At the r2SCAN on HSE06 geometries level, the complex formed by Hf at the Zr position and Ti at the Zr position in monoclinic ZrO$_{2}$ (P2$_{1}$/c, no. 14) (charge state -1, total spin 1/2, approximate point group C1) shows a net spin on all the Hf atoms of 0.00 electrons, a net spin on all the O atoms of 0.08 electrons, a net spin on all the Ti atoms of 0.87 electrons and a net spin on all the Zr atoms of 0.05 electrons.

According to RPBE on rescaled r2SCAN geometries, a free-standing 0.62 nm thick (110) film of CoSi (P213) (12 atomic layers, both faces Si-terminated and cut 0.58 Å above the next Co/Si layer, with 3.7 O atoms/nm² adsorbed in an ordered layer on the top face) (remark: functionals differ widely on its moments) has a largest atomic magnetic moment of 0.50 μB, a lowest atomic magnetic moment (negative if opposed to the largest) of -0.01 μB and a net sum of the atomic magnetic moments (per 17-atom cell) of 1.70 μB.

At the PBEsol on r2SCAN geometries level, In interstitial migration in Nb$_{4}$N$_{3}$ (I4/mmm, no. 139) (remark: not checked against measurements) shows a migration barrier (within the (001) plane) of 3.04 eV, a upper bound on the migration barrier (in all three dimensions) of 4.03 eV and a solution energy at the highest saddle (against bulk In) of 10.39 eV.

According to HSE06//r2SCAN+rVV10, the reaction NH2(surface) + HBr(g) → Br(surface) + NH3(g) on β-Si3N4(10-10) with 4.5 NH2 and 4.5 NH per nm², after replacing 0.8 NH2 per nm² by Br (1.32 nm² cell) (remark: not checked against measurements) has a mean reaction energy (from zero up to this coverage) of -0.22 eV.